DFT (PBEsol) gives MgCr₅Te₈ (space group F4̄3m, No. 216) a cell volume per atom of 26 A^3/atom.
DFT (PBEsol) predicts that CePt₂RhB (space group P4/mmm, No. 123) has a cell volume per atom of 16 A^3/atom.
DFT (PBEsol) predicts that LaZn₂GaGe (space group Imm2, No. 44) has a cell volume per atom of 19 A^3/atom.
DFT (PBEsol) predicts that CaZnP (space group C2/m) has a cell volume per atom of 21 A^3/atom.